DFT results

Crystal, System, Functional, Remark, Result
non-crystalline In–Ga–Zn oxide with [In]:[Ga]:[Zn] = 2:1:1, "Ga atom (bonded to 4 O; 3.14 Å from the defect) at interstitial H (charge -1; as a hydroxyl; nearest metals Ga at 2.4 Å, In at 2.5 Å, Ga at 2.7 Å, Zn at 2.7 Å and In at 2.7 Å)", HSE06 on r²SCAN geometries, "such values missed their lab check; a learned potential made the glass; metals trap two of the electrons, and in HSE06 such forms are almost never as stable as charge +1; includes a lasting rearrangement of the glass", quadrupole coupling C_Q of ⁷¹Ga -16.7 MHz
non-crystalline In–Ga–Zn oxide with [In]:[Ga]:[Zn] = 2:3:1, "Ga atom (neighbours O at 1.83, 1.91, 1.92 and 1.99 Å; H at 1.76 Å; nearest metal Ga at 2.93 Å; 1.76 Å from the defect) at an O vacancy holding one H (charge -1; as H on metal; the missing O was bonded to 1 In, 2 Ga and 1 Zn; nearest metals Zn at 1.6 Å, Ga at 2.0 Å, Ga at 2.1 Å, In at 2.5 Å and Ga at 2.9 Å)", DFT-r2SCAN, "such values missed their lab check; a learned potential made the glass; it may ionize in a larger cell; metals trap two of the electrons, and in HSE06 such forms are almost never as stable as charge +1", quadrupole coupling C_Q of ⁷¹Ga -17.0 MHz; field-gradient asymmetry η 0.74
amorphous In-Ga-Zn oxide (In:Ga:Zn = 3:2:1), "Ga atom (bonded to 4 O; 2.79 Å from the defect) at interstitial H (charge -1; as a hydroxyl; nearest metals Ga at 2.4 Å, In at 2.7 Å, Ga at 2.8 Å, Ga at 3.0 Å and Ga at 3.0 Å)", HSE06 on r²SCAN geometries, "such values missed their lab check; a learned potential made the glass; metals trap two of the electrons, and in HSE06 such forms are almost never as stable as charge +1; the sign means little, as η is near 1", quadrupole coupling C_Q of ⁷¹Ga -13.3 MHz
In-Ga-O in the amorphous phase (In:Ga at. ratio 2:1), "Ga atom (bonded to 6 O; to 5 O without the defect; 3.41 Å from the defect) at an O vacancy (charge +2; the missing O was bonded to 2 In and 1 Ga; nearest metals Ga at 2.0 Å, In at 2.2 Å, In at 2.6 Å, In at 3.0 Å and Ga at 3.4 Å)", LAK on r²SCAN geometries, such values missed their lab check; a learned potential made the glass, quadrupole coupling C_Q of ⁷¹Ga -13.7 MHz
Ga-Zn-O in the amorphous phase (Ga:Zn at. ratio 1:1), "Ga atom (bonded to 4 O; 2.81 Å from the defect) at interstitial H (charge -1; as a hydroxyl; nearest metals Zn at 2.4 Å, Zn at 2.5 Å, Ga at 2.6 Å, Ga at 2.8 Å and Zn at 3.0 Å)", HSE06 on r²SCAN geometries, such values missed their lab check; a learned potential made the glass; metals trap two of the electrons; includes a lasting rearrangement of the glass, quadrupole coupling C_Q of ⁷¹Ga 6.6 MHz
amorphous In-Ga oxide (In:Ga = 1:1), "Ga atom (bonded to 5 O at 1.88 to 2.27 Å), defect-free, quenched sample 7", DFT-r2SCAN, such values missed their lab check; a learned potential made the glass, quadrupole coupling C_Q of ⁷¹Ga -17.2 MHz; field-gradient asymmetry η 0.84
amorphous In-Ga oxide (In:Ga = 1:5), "Ga atom (bonded to 4 O; 3.37 Å from the defect) at an O vacancy holding one H (charge +1; as H on metal; the missing O was bonded to 3 Ga; nearest metals Ga at 1.7 Å, Ga at 2.1 Å, Ga at 2.2 Å, Ga at 3.4 Å and Ga at 3.6 Å)", LAK on r²SCAN geometries, such values missed their lab check; a learned potential made the glass; the structure isn't a minimum in HSE06, quadrupole coupling C_Q of ⁷¹Ga -16.1 MHz
Ga-Zn-O in the amorphous phase (Ga:Zn at. ratio 1:2), "Ga atom (bonded to 4 O; 2.59 Å from the defect) at interstitial H (charge +1; as a hydroxyl; nearest metals Zn at 2.3 Å, Zn at 2.4 Å, Ga at 2.6 Å, Zn at 2.7 Å and Zn at 3.1 Å)", HSE06 on r²SCAN geometries, "such values missed their lab check; a learned potential made the glass; includes a lasting rearrangement of the glass; the sign means little, as η is near 1", quadrupole coupling C_Q of ⁷¹Ga -18.8 MHz